Simulation summary

[HSE06-D3(BJ)//r2SCAN+rVV10 with a CCSD(T) cluster correction] α-cristobalite SiO2(101) with 4.9 single silanols per nm², reaction O-SiI3* + H → O-SiI2* + HI (ligand's removal by a hydrogen atom; following O-H* + SiI4 → O-SiI3* + HI; the grafted Si is bonded to one O of the surface), 1.63 nm² cell (remark: not checked against measurements): energy of the separated products relative to the separated reactants = -0.03 eV, reaction energy from isolated reactants to adsorbed products (before desorption) = -0.44 eV, ΔE_des (gaseous product) = 0.40 eV
[optB88-vdW//rev-vdW-DF2] SiHOCH(CH2N(CH3)2)(CH3)* → SiOCH(CH2N(CH3)2)(CH3)* + H* on the Cu(111) surface (remark: not checked against measurements): ΔEr (each adsorbed species calculated separately) = 0.23 eV
[rev-vdW-DF2//r2SCAN+rVV10] Cl-terminated Si(111) with one Cl per top-layer Si atom, etch step (*Si)SiCl3 + *Si-Cl → *Si-*Si + SiCl4(g), where the two that stay were already bonded before the step (SiCl4 leaving, with a neighbour's Cl; once the site has reacted with 2 HCl), 1.15 nm^2 surface supercell (remark: not checked against measurements; includes the strain of a crowded layer): ΔEr to the separated products at the best site found = -0.25 eV, ΔE to the adsorbed final state, prior to desorption = -0.61 eV
[optB88-vdW//rev-vdW-DF2] AlI_ads → Al_ads + I_ads on the (111) surface of molybdenum (remark: this method puts whole depositions too far uphill): ΔEr (each adsorbed species calculated separately) = -0.68 eV